SG4 run on Cs3RbNa2Sb2 in P3m1, #156 finished: cell volume per atom = 43.4 Å³ per atom